Calculated properties

La3Ti2AlO9 [P4/mmm], +2% biaxial strain in the (100) plane / LDA / density of states within about 0.4 eV of the Fermi level 0.267 states/eV per atom
Ti2TaCo6Pt3 [Pmm2] / r2SCAN / density of states within about 0.4 eV of the Fermi level 0.777 states/eV per atom